| Formula | System | Method | Isotropic hyperfine parameter A_iso of ¹⁴N [MHz] | Dipolar hyperfine coupling T of ¹⁴N (A∥ = A_iso + 2T) [MHz] | ¹⁴N NQCC [MHz] | Atomic spin population (Voronoi partitioning) [electrons] |
|---|---|---|---|---|---|---|
| AlN | Zr_Al, charge -1, spin 1, about C3v symmetry, nucleus: N with 4 Al at 1.92 to 1.93 Å and 1 Zr at 2.66 Å, 2.66 Å from the atom with the most spin | DD-PBE0 on HSE06 geometries | -1.20 | -0.74 | 0.81 | 0.065 |